Computed values

* Co2PdNi (P-6m2, No. 187): HISS electronic DOS in a window of about ±0.2 eV centered on the Fermi energy 0.270 states/eV per atom, spin polarisation near the Fermi level -23.17 %, largest on-site spin moment 2.205 μB
* ordered Zr0.25Ti0.75Te2, V_Te[0] (next to 2 Ti and 1 Zr) in a sheet, relative to the pure elements, supercell of 36 atoms: HSE06 (remark: doubtful: it includes the strain energy of another functional's geometry) formation enthalpy 2.11 eV
* CaZn (Cmcm, No. 63), H_i[0], simulation box of 24 atoms: r2SCAN largest displacement of a host atom 0.181 angstrom
* magnetite (ferrosoferric oxide), Si_O, dopant: Si, 12.5%: r2SCAN+rVV10 (remark: doubtful: the run may have ended in a false, metastable or unconverged electronic or spin state) electronic DOS in a window of about ±0.4 eV centered on the Fermi energy 0.674 states/eV per atom, spin polarisation near the Fermi level -56.45 %, total spin magnetic moment of the cell 23.93 μB, largest on-site spin moment 3.823 μB
* Ti2Ta2C3 (P-1, No. 2), Sn_Ta, on 1 of 8 sublattice sites: SevenNet-l3i5 (machine-learned potential) energy of substitution 3.71 eV
* Hf3Ge2 (P4/mbm, No. 127), (101) facet, 8.1 Å thick film: HSE06 vacuum work function 3.88 eV
* CuMgP2O7 (C2/c, No. 15): r2SCAN ΔEf -2.33 eV per atom
* RbAuF6 (R-3, No. 148), F_i[0], simulation box of 24 atoms: PBEsol+D3(BJ) (remark: doubtful) theoretical largest Eg near the Fermi energy 1.054 eV
* YPd4Al3 (R-3m), Ga substituting for Al (7-fold site), 1 in 12: N12 electronic DOS in a window of about ±0.4 eV centered on the Fermi energy 0.447 states/eV per atom
* CsHgBrI2 (P21/m, No. 11), (010) facet, 6.7 Å thick film: LDA E_vac − E_CBM 3.95 eV
* Ge10Si5C (P1), neutral Ge vacancy (site 10 of 10), 32-atom cell, from the pure elements: r2SCAN+SOC (remark: doubtful: it includes the strain energy of another functional's geometry) formation enthalpy 2.55 eV
* SrHfCu4Al2 (P-6m2), neutral Sr interstitial, 32-atom cell: r2SCAN largest displacement of a host atom 0.381 angstrom
* Ca3Cu4Si2 (C2/m): r2SCAN electronic DOS in a window of about ±0.2 eV centered on the Fermi energy 0.375 states/eV per atom
* Hg2ZnTe3 (I-4m2), (100) surface, 9.0 Å film: HSE06 ionisation energy 5.40 eV
* MnPd4 (I4/m), (001) surface, 3.9 Å film: HSE06 (remark: not the ground state) electronic DOS in a window of about ±0.2 eV centered on the Fermi energy 0.338 states/eV per atom, spin polarisation near the Fermi level -7.27 %, largest on-site spin moment 4.503 μB
* Rb2Na2Cd2Te3Se (Pm, No. 6): SevenNet-0 (machine-learned potential) (remark: doubtful: the cell and its end members may not have kept one structure) E_mix (ref. RbNaCdTe2 and RbNaCdSe2, both P2/m) 2.057 meV per atom
* RbAgI2 (I-4m2, No. 119), Te_I, on 1 of 18 sublattice sites: HSE06 theoretical largest Eg near the Fermi energy 1.683 eV, theoretical E_gap (HOMO-LUMO) 1.215 eV, total spin magnetic moment of the cell 1 μB, largest on-site spin moment 0.485 μB
* Ti2Co, thin (001)-oriented layer, film thickness ~10 Å, {100}-oriented with respect to the parent cubic axes, Zr in place of the outermost Ti: HSE06 theoretical bandgap energy 0.00 eV
* ScZr2Ni2 (P4/mbm, No. 127): MACE-MPA-0 (machine-learned potential) ΔEf -0.35 eV per atom
* MgYAuAg, (110) film, about 7 Å thick, with Hg for the outermost Ag: WC vacuum work function 3.60 eV
* Zr5Ni4Al (P4/m, No. 83), vanadium at the Zr position (4-fold site), on 1 of 15 sublattice sites: HSE06 energy of substitution 0.27 eV
* Cd2Zn4S2Te3Se (C2): LDA (remark: doubtful: it includes the strain energy of another functional's geometry) E_mix (ref. CdZn2STe2 and CdZn2SSe2, both C222) 7.891 meV per atom
* TiAl5 (Cmmm, No. 65), (100) facet, 7.9 Å thick film: LDA electronic DOS in a window of about ±0.2 eV centered on the Fermi energy 0.693 states/eV per atom
* MoZnInF6 (P312, No. 149), H_i[0], simulation box of 27 atoms: RS-DDH (remark: doubtful) theoretical largest Eg near the Fermi energy 4.463 eV
* ZrTaV2Ge2 (P4mm), Hf substituting for Zr, 1 in 4: mBEEF electronic DOS in a window of about ±0.4 eV centered on the Fermi energy 0.451 states/eV per atom
* layered LiRhO2 (R-3m, No. 166), (11-20) facet, 4.6 Å thick film: r2SCAN ionisation energy 4.45 eV
* RbTlS (P3m1, No. 156), (11-20) facet, 4.3 Å thick film: BLYP+D3 E_vac − E_CBM 1.20 eV
* YbPb (P4/mmm, No. 123), (101) facet, 13.8 Å thick film: r2SCAN+D3(BJ) electronic DOS in a window of about ±0.2 eV centered on the Fermi energy 0.392 states/eV per atom
* Ca3Pd4Al4 (I-42m, No. 121), V_Pd[0], relative to the pure elements, supercell of 33 atoms: r2SCAN formation enthalpy 2.00 eV
* ScSbSe3 (P21/m), sheet, 2 layers: vdW-DF-C09 E_vac − E_CBM 4.66 eV
* InGa3P2As2 (P3m1, No. 156), V_As[0] (next to 4 Ga), simulation box of 32 atoms: PBEsol (remark: doubtful) total spin magnetic moment of the cell 0.215 μB, largest on-site spin moment 0.021 μB
* OsTlO3 (R-3, No. 148), (11-20) facet, 10.7 Å thick film: HSE06 ionisation energy 4.31 eV